Computed values

[HISS + transition-state theory with a kT/h prefactor] a Si dangling bond (backed by one Ge, one O and one Si) near the interface of SiO2 on Si0.5Ge0.5(001) strained to Si, 0.7 Å into the Si0.5Ge0.5 from interface 2, total charge 0, reaction: Si• + H2O → Si-OH + H (remark: one path at one site in one model; the bonds that change differ from those named; the released atom ends up bonded, not free; only one step of a longer route, starting from an intermediate; not checked against measurements): log10 of the ZPE-corrected reverse rate constant in s⁻¹ at 125 °C = 2.8, log10 of the ZPE-corrected reverse rate constant in s⁻¹ at 400 °C = 7.2
[HISS + transition-state theory with a kT/h prefactor] a Si dangling bond (backed by two Si and one O) near the interface of HfO2 on Si(001), 0.4 Å into the Si from interface 1, the upper (001) face of Si against HfO2, total charge +1, reaction: Si-H → bare Si + H in a nearby bond (remark: one path at one site in one model; the same calculation in HSE06 missed its lab check): log10 of the ZPE-corrected reverse rate constant in s⁻¹ at 125 °C = 0.5, log10 of the ZPE-corrected reverse rate constant in s⁻¹ at 400 °C = 5.8
[HISS + transition-state theory with a kT/h prefactor] near-interface O vacancy in the La-doped HfO2/SiO2/Si(001) gate stack, 1.0 Å into the amorphous HfO2 from interface 2, the first interface of SiO2 with HfO2, total charge +1, reaction: H in the O vacancy → the vacancy + H on a nearby anion (remark: one path at one site in one model; an end point may not be fully relaxed; may include a change elsewhere in the stack; not checked against measurements): log10 of the ZPE-corrected reverse rate constant in s⁻¹ at 125 °C = 5.5, log10 of the ZPE-corrected reverse rate constant in s⁻¹ at 400 °C = 8.8
[r2SCAN+rVV10 + transition-state theory with a kT/h prefactor] Ge dangling bond backed by two Si and one Ge near the interface of SiO2 on relaxed Si0.75Ge0.25(001), 0.9 Å into the Si0.75Ge0.25 from interface 1, total charge 0, reaction: Ge• + HF → Ge-F + H (remark: one path at one site in one model; the released atom ends up bonded, not free; the products have a lower arrangement; not checked against measurements): log10 of the ZPE-corrected reverse rate constant in s⁻¹ at 125 °C = 3.4, log10 of the ZPE-corrected reverse rate constant in s⁻¹ at 400 °C = 7.5